First-principles data

Mg on Zr's site next to Si on Zr's site in monoclinic ZrO2 [P21/c] was studied in HSE06 (remark: the host may rearrange around Mg_Zr–Si_Zr(+1); a lower state of Mg_Zr–Si_Zr(+1) may be missing), where its complex binding energy (Mg_Zr⁰ + Si_Zr⁺ ⇌ (Mg_Zr-Si_Zr)⁺, energy released on pairing) equals 1.02 eV. Within HSE06, N on O's site next to N on O's site in rutile SnO2 [P42/mnm] is found to have a complex binding energy (EF = Ev + Eg/2, energy released on pairing) of 1.25 eV, a complex binding energy (n-type limit, EF = Ec, energy released on pairing) of -0.25 eV and a complex binding energy (neutral defects, energy released on pairing) of -0.01 eV. Within HSE06, Mg_Ga–Al_Ga in beta-gallia [C2/m, #12] is found to have a complex binding energy (Fermi level at the host's own trapped hole's level, energy released on pairing) of 0.17 eV, a complex binding energy (EF = Ev + Eg/2, energy released on pairing) of 0.02 eV, a complex binding energy (n-type limit, EF = Ec, energy released on pairing) of 0.02 eV and a complex binding energy (neutral defects, energy released on pairing) of 0.06 eV. Si on Hf's site next to Si on Hf's site in HfZrO4 [Pc] (an ordered alloy) was studied in PBE0 (remark: some electrons of Si_Hf–Si_Hf(-2) may be the host's own), where its complex binding energy (Si_Hf⁻ + Si_Hf⁻ ⇌ (Si_Hf-Si_Hf)²⁻, energy released on pairing) equals 1.09 eV. Within r2SCAN, Zn_i–Cu_Zn in zinc(II) oxide (remark: Cu_Zn–Zn_i(+2) has rearranged away from the named sites) is found to have a complex binding energy (Cu_Zn⁰ + Zn_i²⁺ ⇌ (Cu_Zn-Zn_i)²⁺, energy released on pairing) of 0.71 eV. Within r2SCAN, O_i–S_O in monoclinic hafnium dioxide (remark: S_O–O_i(+2) has rearranged away from the named sites) is found to have a complex binding energy (S_O²⁺ + O_i⁰ ⇌ (S_O-O_i)²⁺, energy released on pairing) of 3.76 eV. Within r2SCAN, Ge on Si's site next to O on N's site in beta-Si3N4 [P63/m] (remark: the host may rearrange around Ge_Si–O_N(-3); some electrons of Ge_Si–O_N(-3) may be the host's own; the host may rearrange around O_N(-1)) is found to have a complex binding energy (Ge_Si²⁻ + O_N⁻ ⇌ (Ge_Si-O_N)³⁻, energy released on pairing) of 0.18 eV. Within HSE06, Ga on Si's site next to a vacancy of Si in 4H-SiC [P63mc] (remark: Ga_Si–v_Si(-4) may not be converged; Ga_Si–v_Si can rearrange into a lower defect; v_Si(-4) may not be converged; v_Si can rearrange into a lower defect) is found to have a complex binding energy (n-type limit, EF = Ec, energy released on pairing) of -1.18 eV. Within r2SCAN, Cu_i–Al_Si in α-quartz silicon dioxide is found to have a complex binding energy (Al_Si⁻ + Cu_i²⁺ ⇌ (Al_Si-Cu_i)⁺, energy released on pairing) of 2.69 eV and a complex binding energy (Al_Si⁻ + Cu_i⁺ ⇌ (Al_Si-Cu_i)⁰, energy released on pairing) of 1.41 eV. Within r2SCAN, Cu_i–Ca_Al in alpha-aluminium oxide [R-3c, #167] (remark: the host may rearrange around Ca_Al–Cu_i(-2); the host may rearrange around Cu_i(-1)) is found to have a complex binding energy (Ca_Al⁻ + Cu_i⁻ ⇌ (Ca_Al-Cu_i)²⁻, energy released on pairing) of 0.38 eV. O_N–O_N in gallium(III) nitride was studied in r2SCAN, where its complex binding energy (O_N⁺ + O_N⁺ ⇌ (O_N-O_N)²⁺, energy released on pairing) equals -0.46 eV. Within HSE06, N_O–Mg_Zn in monoclinic indium gallium zinc oxide [P2/m, #10] (modeled as an ordered alloy) (remark: Mg_Zn–N_O(+4) has rearranged away from the named sites; Mg_Zn–N_O(+4) may not be converged; N_O(+4) may not be converged) is found to have a complex binding energy (Mg_Zn⁰ + N_O⁴⁺ ⇌ (Mg_Zn-N_O)⁴⁺, energy released on pairing) of -0.67 eV. Vac_O–Zr_La in hexagonal lanthanum(III) oxide [P-3m1, #164] was studied in HSE06 (remark: a level of Zr_La(0) may be missing), where its complex binding energy (neutral defects, energy released on pairing) equals 0.12 eV. Vac_Be–Vac_Be in bromellite (beryllia) was studied in HSE06 (remark: v_Be–v_Be(-4) may not be converged; v_Be–v_Be can rearrange into a lower defect), where its complex binding energy (Vac_Be²⁻ + Vac_Be²⁻ ⇌ (Vac_Be-Vac_Be)⁴⁻, energy released on pairing) equals -2.27 eV. Ge_Y–Ca_Y in cubic yttrium(III) oxide [Ia-3, #206] was studied in r2SCAN (remark: some electrons of Ca_Y–Ge_Y(-4) may be the host's own; some electrons of Ge_Y(-3) may be the host's own), where its complex binding energy (Ca_Y⁻ + Ge_Y³⁻ ⇌ (Ca_Y-Ge_Y)⁴⁻, energy released on pairing) equals -0.61 eV. As on Si's site next to Sn on Ge's site in zinc-blende SiGe [F-43m] (an ordered alloy) was studied in r2SCAN (remark: As_Si–Sn_Ge(+1) can rearrange into a lower defect; Sn_Ge(0) can rearrange into a lower defect), where its complex binding energy (As_Si⁺ + Sn_Ge⁰ ⇌ (As_Si-Sn_Ge)⁺, energy released on pairing) equals 0.14 eV. P on Si's site next to interstitial H in ZrSiO4 [I41/amd] was studied in HSE06, where its complex binding energy (P_Si⁺ + H_i⁺ ⇌ (P_Si-H_i)²⁺, energy released on pairing) equals -0.34 eV, its complex binding energy (P_Si⁺ + H_i⁻ ⇌ (P_Si-H_i)⁰, energy released on pairing) equals 0.56 eV and its complex binding energy (P_Si⁻ + H_i⁻ ⇌ (P_Si-H_i)²⁻, energy released on pairing) equals 0.13 eV. Within r2SCAN, Mg_B–B_N in h-boron nitride [P6_3/mmc, #194] (remark: B_N–Mg_B(-3) has rearranged away from the named sites; B_N–Mg_B(-3) may not be converged) is found to have a complex binding energy (B_N²⁻ + Mg_B⁻ ⇌ (B_N-Mg_B)³⁻, energy released on pairing) of 0.08 eV. O_N–B_Al in aluminium nitride was studied in HSE06, where its complex binding energy (B_Al⁰ + O_N⁺ ⇌ (B_Al-O_N)⁺, energy released on pairing) equals 0.85 eV, its complex binding energy (B_Al⁰ + O_N⁰ ⇌ (B_Al-O_N)⁰, energy released on pairing) equals 1.41 eV and its complex binding energy (B_Al⁰ + O_N⁻ ⇌ (B_Al-O_N)⁻, energy released on pairing) equals 1.32 eV.